Compound  Space group  System  Functional  Remark  Free-to-bound emission linewidth at room temperature (electron capture in charge state 0) [eV]
HfS2 (hafnium disulphide)  R-3m, #166  Al dopant on a Hf site  r2SCAN+rVV10 with HSE06 band edges  further charges may be stable  0.47